Computed values

We ran DFT-r2SCAN on Cu-for-Al substitution at the CSL interface of NiAl(110) and 3C-SiC(111) (Si-terminated) (lowest-energy site, one solute atom per 1.16 nm², 10:14 surface unit cell match, twist angle 10.9°, SiC strain 1.4% and -0.6%) (remark: an idealized interface, with no sites tried inside the SiC) and found that its Voronoi polyhedral volume of the Cu solute atom is 13.2 Å³.